When Ga$_{2}$AgCuSc$_{4}$ in R$\bar{3}$m is calculated with r2SCAN meta-GGA, the bulk modulus K is 90 GPa.
We ran r2SCAN meta-GGA on La$_{4}$O$_{4}$SeS$_{2}$ in Amm2 and found that its bulk modulus K is 84 GPa.
When Sc3MgZn8 in R3m is calculated with r2SCAN meta-GGA, the bulk modulus K is 87 GPa.
We ran r2SCAN+rVV10 on ordered Sr$_{0.5}$Ca$_{0.5}$YSe$_{2}$ in P2/m and found that its bulk modulus K is 67 GPa.